r2SCAN meta-GGA predicts that wurtzite Al0.67Sc0.33N with Mg on 2.08% of the cation sites and O on 2.08% of the anion sites (stress-free, one quasi-random Al31Sc16MgN47O cell, uniform polarization reversal through the layered hexagonal structure) (remark: not checked against measurements) has a polarization switching barrier of 86.8 meV per formula unit and a reaction energy of polarization switching, E_final − E_initial, without dopant rearrangement of 4.8 meV per formula unit.

r2SCAN+rVV10 gives polar orthorhombic (Pca21) Hf0.5Zr0.5O2 with Sc on 6.25% of the cation sites and compensating vacancies on 1.56% of the O sites ((001) film at -3% biaxial strain, one quasi-random Hf15Zr15Sc2O63 cell, uniform polarization reversal with oxygen crossing the cation planes, through Pbcm) (remark: not checked against measurements) a polarization switching barrier of 108.0 meV per formula unit, a reaction energy of polarization switching, E_final − E_initial, without dopant rearrangement of 2.5 meV per formula unit and a c-axis spontaneous polarization, half the polarization change on switching of 65.4 μC/cm2.

HSE06 on r2SCAN+rVV10 geometries predicts that wurtzite AlN with Sc on 16.7% of the cation sites (stress-free, one quasi-random Al40Sc8N48 cell, uniform polarization reversal through the layered hexagonal structure) (remark: not checked against measurements) has a polarization switching barrier of 146.9 meV per formula unit.

DFT-LDA gives wurtzite GaN with 16.7% Sc on the cation sublattice, the Sc atoms occupying only every other basal plane (stress-free, Ga40Sc8N48 cell, uniform polarization reversal through the layered hexagonal structure) (remark: not checked against measurements) a polarization switching barrier of 332.7 meV per formula unit and a reaction energy of polarization switching, E_final − E_initial, without dopant rearrangement of 0.2 meV per formula unit.